ωB97X-D3(BJ) predicts that the gas-phase reaction Ru(C2H5)Cp(CO) + B(OH)(OSiH3)2 → RuH(OB(OSiH3)2)(C2H5)Cp(CO) (second reactant: a molecular model of boron's hydroxyl; surface modeled: silica) has an activation entropy at 298 K and 1 bar (from separated reactants, singlet path) of -191.4 J/(mol K) and a zero-point contribution to the activation enthalpy (from separated reactants, singlet path) of -4.8 kJ/mol. rev-vdW-DF2 gives CH3CCHCCH/CoSi(100) with mixed Co/Si termination a shortest bond from adsorbate C to surface Si of 1.89 Å, a shortest bond from adsorbate C to surface Co of 2.01 Å and a longest C-C bond length within the adsorbate of 1.50 Å. CCSD(T)//ωB97X-D3(BJ) predicts that LaCl → La + Cl (gas phase) (remark: not checked against measurements; includes a large, rough spin-orbit shift; a ground state's spin is unsure; spin-contaminated; an atom's spin-orbit lowering may be too small) has a bond dissociation energy at 0 K of 5.00 eV. transition-state theory on ωB97M(2)//PBE0-D3(BJ) gives the gas-phase reaction Zr(NHiPr)(NMe2)3 → ZrH(NMe2)3 + HN=CMe2 (remark: not checked against measurements; the saddle lies below the separated products) a log10 of the high-pressure rate constant in s⁻¹ (200 °C) of -3.4, a log10 of the high-pressure rate constant in s⁻¹ (300 °C) of -0.5 and a log10 of the high-pressure rate constant in s⁻¹ (400 °C) of 1.5. transition-state theory on rev-vdW-DF2//r2SCAN+rVV10 gives the reaction Ru(tmm)(CO)3 → Ru(tmm)(CO)3* (between the inhibitors; Ru(tmm)(CO)3 = tricarbonyl(trimethylenemethane)ruthenium) at a full inhibitor layer of trimethylamine (bound by NMe3 → C3H8N* + ½ H2; 3.2 per nm²), less one molecule per cell, on clean Ru(0001) (at a gas pressure of 10 Pa, in a 1.57 nm² simulation cell) (remark: not checked against measurements; from a constrained structure, not a true saddle; other bonds change too; the top may be a constrained point on the way into the layer; with estimated vibrations) a log10 of the net rate per site in s⁻¹, ignoring competing reactions (150 °C) of 1.9, a log10 of the net rate per site in s⁻¹, ignoring competing reactions (250 °C) of 1.3 and a log10 of the net rate per site in s⁻¹, ignoring competing reactions (350 °C) of 1.0. transition-state theory on r2SCAN+rVV10 predicts that the reaction [C5H7O2]* + MoCp2H2 → H* + [C5H7O2]MoH(C5H5)2* (MoCp2H2 = bis(cyclopentadienyl)dihydridomolybdenum) at a full inhibitor layer of acetylacetone (enol) (bound by Hacac → C5H7O2* + ½ H2; 3.3 per nm²), less one molecule per cell, on clean Mo(110) (at a gas pressure of 10 Pa, in a 1.54 nm² simulation cell) (remark: not checked against measurements; from a constrained structure, not a true saddle; with estimated vibrations) has a log10 of the prefactor of the reaction from the adsorbed state in s⁻¹ (250 °C) of 11.9 and a log10 of the rate constant of the reaction from the adsorbed state in s⁻¹ (250 °C) of -35.9. PBE0-D4//rev-vdW-DF2 predicts that the sublimation 1/2 Nb2Cl10(s) → NbCl5(g) (molecular crystal, space group P21/c, 2 formula units per primitive cell) (remark: the same calculation in rev-vdW-DF2 missed its lab check on differences between like compounds) has a static sublimation energy (no vibrations) of 75.3 kJ/mol and a sublimation enthalpy at 298 K of 70.5 kJ/mol. G0W0 from r2SCAN + r2SCAN relaxation energies predicts that interstitial Al in Si2CN4 (Aea2) (remark: a lower state may be missing; a charge may not be stable; an unsure finite-size correction; the carriers may be the host's own; the host's gap may be too narrow; not converged with the cell's size; not checked against measurements) has a transition level above valence band (-3/-4) of 6.45 eV. PBEsol + Boltzmann transport with a constant relaxation time gives LaRu2Al2B (P4/mmm) (r²SCAN geometry) (remark: the same calculation in r2SCAN missed its lab check on Hall coefficients for a constant mean free path) an ordinary weak-field Hall coefficient at 295 K (negative if electron-like) (field along a) of 7.87 ×10⁻¹⁰ m³/C, an ordinary weak-field Hall coefficient at 295 K (negative if electron-like) (field along c) of 2.09 ×10⁻¹⁰ m³/C and an ordinary weak-field Hall coefficient at 295 K (negative if electron-like) (averaged over directions) of 5.94 ×10⁻¹⁰ m³/C. PBEsol on HSE06 geometries predicts that the model's 8 N atoms bonded to two Si and one H in the amorphous Si3N4 in a stack of Si3N4 on polar Al0.25Ga0.75N surfaces (remark: atoms' shifts narrowly missed their lab check; one small model of the interface; includes this model's interface dipole) has a mean initial-state N 1s binding-energy shift (relative to the mean line inside the Al0.25Ga0.75N) of -0.43 eV, a lowest initial-state N 1s binding-energy shift (relative to the mean line inside the Al0.25Ga0.75N) of -0.94 eV and a highest initial-state N 1s binding-energy shift (relative to the mean line inside the Al0.25Ga0.75N) of 0.01 eV. r²SCAN predicts that polar o-Hf0.5Zr0.5O2 with 6.25% of the cations replaced by Ti (Hf15Zr15Ti2O64 SQS (one configuration), (001) film, in-plane strain -1% biaxial, single domain, long axis labelled 1, polarization axis labelled 3 with its sense taken from the fluorite parent) (remark: not checked against measurements) has a piezoelectric constant d33,f of a clamped film (along its normal) of -3.22 pm/V. r2SCAN+rVV10 gives rock salt AlN with Mg on 25% of the cation sites and Ta on 12.5% of the cation sites (stress-free, one quasi-random Al30Mg12Ta6N48 cell) an effective coordination number of N of 5.7 and a mean bond length of N of 2.072 Å. r2SCAN+rVV10 with HSE06 band edges gives a N interstitial (N_i) in 3R-MoS2 (R3m) (remark: a lower state may be missing) a zero phonon line (electron capture at charge 0) of 0.79 eV, a relaxation energy (electron capture at charge 0) of 0.05 eV and an emission width at 300 K (electron capture at charge 0) of 0.12 eV. r²SCAN gives an isolated In atom dissolved in a-SiO2 (OH:Si = 1:6) (for q = +3, averaged over cells with only the lowest-energy site of each counted) (remark: the glass is a bond-switching model) a Bader charge of In of 2.08 e and a net spin moment of 0 μB. r2SCAN+rVV10//rev-vdW-DF2 gives CH3CC* + O* → CH2CC* + OH* on Ni(111) (remark: not checked against measurements) a reaction energy (each species adsorbed separately) of 0.16 eV. harmonic transition-state theory on r2SCAN+rVV10//rev-vdW-DF2 gives BBB(a) → B2(a) + B(a) on the Rh(211) facet (remark: the same calculation in rev-vdW-DF2 missed its lab check on barriers; the surface itself rearranges; the saddle has no imaginary mode on a rigid slab; the slab's lower magnetic state isn't used) a log10 of the forward rate constant in s⁻¹ (200 °C) of 10.8, a log10 of the forward rate constant in s⁻¹ (300 °C) of 11.2 and a log10 of the forward rate constant in s⁻¹ (400 °C) of 11.4.